Crystal; Symmetry; System; Method; Remark; Result
HfO2(-111) (monoclinic, hydroxylated, terminal OH 2.3/nm², bridging OH 2.3/nm²); -; "band of the bend of OH bonded to Ga and Hf (mixed with the rock of CH3 bonded to C; the higher in wavenumber of 2 such; one mode per cell) at the reacting site after the step O-H* + GaEt3 → O-GaEt2* + C2H6, 1.3 nm² cell"; GGA-PBEsol; "such values missed their lab check in r2SCAN+rVV10; the product may have lower forms"; harmonic wavenumber 916 cm-1
InGaZnO4 (amorphous, surface OH: 6.9 nm⁻²); -; "band of the bend of OH bonded to In and Zn (the higher in wavenumber of 2 such; one mode per cell) at the reacting site before the step O-H* + AlMe3 → O-AlMe2* + CH4, 1.2 nm² cell"; r2SCAN+rVV10; "such values missed their lab check in r2SCAN+rVV10; one small patch, and a learned potential made the glass"; "harmonic wavenumber 862 cm-1; harmonic wavenumber with D in place of H 641 cm-1"
Ge; -; B on a lattice site adjacent to a F interstitial, at the measured lattice, charge 0, Cs symmetry, local vibrational mode: the 3rd highest of 4; r²SCAN; -; "harmonic wavenumber 573 cm-1; harmonic wavenumber (64-site cell, one k-point) 555 cm-1; harmonic wavenumber (¹⁰B in place of ¹¹B at the defect's B) 598 cm-1"
otherwise H-saturated Si(110) surface; -; band of the scissor of BH2 bonded to two Ge (one mode per cell) at the reacting site after the step B2H6(g) → BH3* + BH3(g) (at two bonded surface atoms (bare Ge and bare Ge)), 1.3 nm² cell; GGA-PBEsol; the product may have lower forms; harmonic wavenumber 1010 cm-1
pristine Ru(0001) slab; -; "band of the bend of SiH bonded to three Ru (mixed with the antisymmetric stretch of H bonded to Ru and Si; the 2nd highest in wavenumber of 3 such; one mode per cell) at the reacting site before the step Cl* + SiH3* → SiH3Cl (earlier: SiH3Cl dissociates at its bond to Cl), 1.0 nm² cell"; GGA-PBEsol; such values missed their lab check in r2SCAN+rVV10; harmonic wavenumber 551 cm-1
clean Si0.5Ge0.5(001) with the 2×1 reconstruction; -; "band of the bend of SiH bonded to two Ge and Si (the higher in wavenumber of 2 such; one mode per cell) at the reacting site after the step BH3(g) → BH2* + H* (at the two atoms of one dimer (bare Si and bare Si)), 2.5 nm² cell"; r2SCAN+rVV10; the product may have lower forms; "harmonic wavenumber 614 cm-1; harmonic wavenumber with D in place of H 451 cm-1"
α-cristobalite SiO2(101) with 4.9 single silanols per nm²; -; "band of the Si-O stretch of OH bonded to Si (mixed with the motion of the slab's own bonds; one mode per cell) at the reacting site before the step O-HfCl3* + H2Se → O-HfCl2(SeH)* + HCl (earlier: HfCl4 binds at O-H and loses Cl as HCl), 1.6 nm² cell"; HSE06-D3(BJ); such values missed their lab check in r2SCAN+rVV10; harmonic wavenumber 982 cm-1
A-La2O3; -; substitutional Si impurity at the La site adjacent to a substitutional Y impurity at the La site, charge +1, C1 but nearly Cs symmetry, local vibrational mode: the 2nd highest of 4; RPBE at r2SCAN's lattice; its lab check passed, but had no case like this; harmonic wavenumber 816 cm-1
GaN(10-10) surface with each top-layer Ga capped by one NH2 and each top-layer N by one H; -; "band of the rock of CH3 bonded to Si (the 3rd highest in wavenumber of 3 such; one mode per cell) at the reacting site after the step N-H* + SiMe3(NMe2) → N-SiMe3* + HNMe2, 1.0 nm² cell"; GGA-PBEsol; "another conformer than in r2SCAN+rVV10; the product may have lower forms"; harmonic wavenumber 641 cm-1
pristine Mo(110) slab; -; "band of the symmetric stretch of H bonded to Mo and Si (mixed with the antisymmetric stretch of H bonded to Mo and Si; 2 modes per cell) at the reacting site before the step SiH3* → SiH2* + H* (earlier: SiH4 dissociates at its bond to H), 1.1 nm² cell"; r2SCAN+rVV10; such values missed their lab check in r2SCAN+rVV10; "harmonic wavenumber (intensity-weighted mean) 1509 cm-1; harmonic wavenumber with D in place of H 1073 cm-1"
clean InP(110) slab; -; band of the symmetric C-H stretch of CH3 bonded to N (one mode per cell) at the reacting site after the step SiMe3(NMe2) → SiMe3* + NMe2*, 1.5 nm² cell; rev-vdW-DF2; the product may have lower forms; harmonic wavenumber 2813 cm-1
pristine Al(111) slab; -; "band of the rock of CH3 bonded to Si (the highest in wavenumber of 3 such; 3 modes per cell) at the reacting site after the step SiMe3(NMe2) → SiMe3* + NMe2*, 1.1 nm² cell"; r2SCAN+rVV10; "such values missed their lab check in r2SCAN+rVV10; the product may have lower forms"; "harmonic wavenumber (intensity-weighted mean) 824 cm-1; harmonic wavenumber with D in place of H 675 cm-1"
AlN(10-10) surface with each top-layer Al capped by one OH and each top-layer N by one H; -; "band of the bend of NH bonded to three Al (mixed with the bend of OH bonded to Al and Mo; the 2nd highest in wavenumber of 3 such; 2 modes per cell) at the reacting site after the step O-H* + MoO2Cl2 → O-MoO2Cl* + HCl, 0.9 nm² cell"; GGA-PBEsol; the product may have lower forms; harmonic wavenumber (intensity-weighted mean) 926 cm-1
CuAu-I ordered In0.5Ga0.5As; #115; substitutional C impurity at the As site adjacent to a substitutional Te impurity at the As site, In and Ga in alternate (001) planes (the real alloy is mostly random), charge 0, Cs symmetry, local vibrational mode: the highest of 3, mainly a stretch of Ga-C; PBEsol at r2SCAN's lattice; -; harmonic wavenumber (64-site cell, one k-point) 573 cm-1
h-BN; #194; substitutional C impurity at the B site adjacent to a B monovacancy, at the measured lattice, charge -1, Cs symmetry, local vibrational mode: the only one, mainly a stretch of N-C; RPBE; -; harmonic wavenumber 1641 cm-1
β-Si3N4(0001) with NH2 and NH coverages of 6.0 and 6.0 nm⁻²; -; "band of the wag of NH2 bonded to Hf and Si (mixed with the Si-N stretch of NH2 bonded to Hf and Si; the 2nd highest in wavenumber of 3 such; one mode per cell) at the reacting site after the step N-HfCl3* + N2H4 → N-HfCl2(NHNH2)* + HCl (earlier: HfCl4 binds at N-H and loses Cl as HCl), 1.5 nm² cell"; r2SCAN+rVV10; "such values missed their lab check in r2SCAN+rVV10; the product may have lower forms"; harmonic wavenumber 825 cm-1
4H-SiC; -; substitutional B impurity at the Si site adjacent to a substitutional Mg impurity at the Si site, 4H polytype, charge -2, C1 symmetry, local vibrational mode: the highest of 3, mostly of atoms other than the defect's B, in a phonon gap; r²SCAN; its lab check passed, but had no case like this; "harmonic wavenumber 702 cm-1; harmonic wavenumber (¹⁰B in place of ¹¹B at the defect's B) 704 cm-1"
pristine Ir(111) slab; -; "band of the bend of IrH bonded to 9 Ir (mixed with the rock of GeH3 bonded to Ir; the higher in wavenumber of 2 such; one mode per cell) at the reacting site after the step GeH4 → GeH3* + H*, 1.0 nm² cell"; rev-vdW-DF2; "such values missed their lab check in r2SCAN+rVV10; the product may have lower forms"; harmonic wavenumber 426 cm-1
GaP; -; substitutional N impurity at the P site adjacent to a H interstitial, charge -1, C2v symmetry, local vibrational mode: the 2nd highest of 6; PBEsol at r2SCAN's lattice; the cell may be too small; harmonic wavenumber (64-site cell, one k-point) 1062 cm-1
rhombohedral LaAlO3; R-3c; N on O's site next to a vacancy of O, charge +3, C1 symmetry, local vibrational mode: the only one found about its light atoms, mainly a stretch of Al-N; PBEsol at r2SCAN's lattice; "its lab check passed, but had no case like this; may lie within the host's longitudinal optical band"; harmonic wavenumber 777 cm-1
zinc-blende BAs; -; substitutional C impurity at the As site adjacent to a substitutional C impurity at the As site, charge 0, Cs symmetry, local vibrational mode: the 3rd highest of 12 found about its light atoms; r²SCAN; "the structure may be metastable in r2SCAN; a nearby empty level may soften the modes too much; further local modes may be missing"; "harmonic wavenumber 877 cm-1; harmonic wavenumber (64-site cell, one k-point) 894 cm-1; harmonic wavenumber (¹³C in place of ¹²C at both of the defect's C) 857 cm-1"
GaAs; -; As-on-Ga antisite adjacent to a substitutional Si impurity at the Ga site, charge +1, Cs symmetry, local vibrational mode: the highest of 3, mainly a stretch of As-Si; RPBE at r2SCAN's lattice; the cell may be too small; harmonic wavenumber (64-site cell, one k-point) 394 cm-1
pristine Rh(111) slab; -; "band of the symmetric Rh-Si stretch of SiH bonded to Cl and two Rh (mixed with the Si-Cl stretch of Cl bonded to Rh and Si; one mode per cell) at the reacting site before the step SiH2Cl* → SiH2* + Cl* (earlier: SiH2Cl2 dissociates at its bond to Cl), 1.0 nm² cell"; r2SCAN+rVV10; such values missed their lab check in r2SCAN+rVV10; "harmonic wavenumber 439 cm-1; harmonic wavenumber with D in place of H 418 cm-1"